Computed values

1. hexagonal AgK<sub>5</sub>S<sub>3</sub> (P-62m, No. 189): DFT-PBEsol mean electron effective mass 0.31 electron masses
2. K4CoNi3F12 (Im-3m): DFT-r2SCAN largest spin moment on one atom 2.740 μB
3. Cu2CdSnO4 (C2/m), -3.6% biaxial strain in the (100) plane, other dimensions held: DFT-PBEsol mean distance to the nearest neighbour 1.885 Å, shortest distance from Sn to its first shell of neighbours 2.020 Å, longest distance from Sn to its first shell of neighbours 2.088 Å
4. Hf2ZrTi2N5 (Imm2), +3% biaxial strain in the (001) plane: PET-OMAD-S (machine-learned potential) energy relative to the unstrained cell 26.50 meV/atom, mean in-plane stress, positive in tension 12.85 GPa